DFT results

Hf2LaKO6 (#123) | GGA-PBE | single-crystal elastic constant C33 339.2 GPa | single-crystal elastic constant C44 73.78 GPa | νH 0.265 | polycrystalline P-wave velocity 6.170 km/s | aggregate shear-wave velocity VS 3.490 km/s | Debye temperature derived from elastic moduli 477.9 K
Ni3Al (Fm-3m), at 12 GPa | MACE-MPA-0 (machine-learned potential) (remark: without LO-TO splitting) | highest optical phonon frequency at Γ 343 cm^-1
GaAlN2 (Cm) | HSEsol | calculated bandgap energy 3.99 eV
Cr2Tl (I4/mmm) | GGA-PBEsol | lattice parameter along the a axis 3.033 angstrom | cell length c 9.547 angstrom | density 11.66 g/cc | average nearest-neighbor distance 2.537 angstrom | shortest Cr–X distance (X in the first shell) 2.383 angstrom | longest Cr–neighbour distance in the first coordination sphere 2.383 angstrom
GaInSeTe (#160), +1.5% biaxial strain in the (0001) plane | HSE06@PBE | calculated bandgap energy 0.28 eV
LuScF6 (#10) | GGA-PBEsol (remark: without LO-TO splitting) | highest optical phonon frequency at Γ 503 cm^-1
Ti2ZrHfSe8 (#25), +5.4% shear strain between [100] and [010] | PBE+D3(BJ) | average nearest-neighbor distance 2.538 angstrom | shortest Zr–X distance (X in the first shell) 2.545 angstrom | longest Zr–neighbour distance in the first coordination sphere 2.789 angstrom
Si3CO8 (#12) | optB86b-vdW | calculated smallest direct gap 3.297 eV